Computed values

With SevenNet-0 (machine-learned potential), we obtain for Sn substituting for In (site 1 of 4) in In4GaAlSb6 (C2) (1 in 12) an energy of substitution of 0.07 eV.

With DFT-PBEsol, we obtain for titanium-site scandium (12-fold site) in trigonal As1 Ti2 (P31m, No. 157) (1 of 18 replaced) an energy of substitution of 0.05 eV.

With r²SCAN+rVV10, we obtain for arsenic-site tin in orthorhombic ordered Ga0.875Al0.125P0.75As0.25 (Cmm2, No. 35) (1 of 4 replaced) an energy of substitution of 1.90 eV.

Calculations on boron-site germanium in a sheet of Ag1 B1 Se2 (1 of 8 replaced) with r²SCAN+D3(BJ) (remark: doubtful: it includes the strain energy of another functional's geometry) yield an energy of substitution of 0.66 eV.

With r²SCAN+D3(BJ), we obtain for cadmium-site selenium in orthorhombic Cd2SnO4 (1 of 8 replaced) an energy of substitution of 4.11 eV.

Calculations on selenium-site tellurium in trigonal Pb5 S5 Se1 Sn1 (P3m1, No. 156) (1 of 4 replaced) with DFT (LDA) yield an energy of substitution of 0.50 eV.

Calculations on hafnium-site scandium (site 2 of 2) in trigonal C6 Hf3 Nb1 Ta2 (P-3m1, No. 164) (1 of 9 replaced) with DFT-PBEsol (remark: doubtful) yield an energy of substitution of 0.27 eV.

Calculations on N substituting for O (next to 1 P) in Y2VPO8 (I-4m2) (1 in 24) with DFT (LDA) (remark: doubtful: it includes the strain energy of another functional's geometry) yield an energy of substitution of 5.15 eV.

Calculations on P substituting for S (4-fold site) in Sc3S4 (P-1) (1 in 16) with DFT (LDA) (remark: doubtful: it includes the strain energy of another functional's geometry) yield an energy of substitution of 2.10 eV.

Calculations on titanium-site silver in hexagonal Ga1 N1 Ti2 (P63/mmc, No. 194) (1 of 16 replaced) with BEEF-vdW (remark: doubtful: it includes the strain energy of another functional's geometry) yield an energy of substitution of 3.39 eV.

Calculations on Zr substituting for Sn in Ti3Sn (Pm-3m) (1 in 8) with DFT-HSE06 yield an energy of substitution of 1.70 eV.

With DFT-PBEsol, we obtain for Cl substituting for S (next to 1 Ag and 3 Ni) in Ni6AgS8 (R-3) (1 in 16) an energy of substitution of 0.11 eV.

Calculations on tungsten-site arsenic in δ-WN (1 of 18 replaced) with vdW-DF3-opt1 (remark: doubtful: it includes the strain energy of another functional's geometry) yield an energy of substitution of 2.09 eV.

With SevenNet-0 (machine-learned potential), we obtain for nitrogen-site sulfur (site 1 of 4) in tetragonal C1 Hf4 N4 Zr1 (I4mm, No. 107) (1 of 20 replaced) an energy of substitution of 2.14 eV.

Calculations on Sn substituting for Tl in AuTlS2 (P4/mbm) (1 in 8) with PET-OMat-S (machine-learned potential) yield an energy of substitution of 0.51 eV.

Calculations on iron-site nickel in trigonal Fe2 Ga1 O9 Sr3 (P-3m1, No. 164) (1 of 6 replaced) with DFT-r2SCAN yield an energy of substitution of 2.40 eV.